{"compound": "Cs2TeO3", "space_group": "P-3m1, trigonal", "method": "r2SCAN", "theoretical density [g/cm³]": 4.55, "decomposition energy ΔEd (compound minus competing phases) [meV per atom]": -118, "cohesion energy [eV per atom]": 3.64}
{"compound": "Mg3Nb15Sn2", "space_group": "P-4m2, tetragonal", "method": "r2SCAN", "total magnetic moment per atom [μB per atom]": 0.0}
{"compound": "CoRuF6", "space_group": "P-1, triclinic", "method": "r²SCAN+U+rVV10", "total magnetic moment per atom [μB per atom]": 0.0}
{"compound": "Hf2Ti3C4 (101)", "space_group": "C2/m, monoclinic", "method": "r2SCAN", "E_surf [J/m²]": 2.1}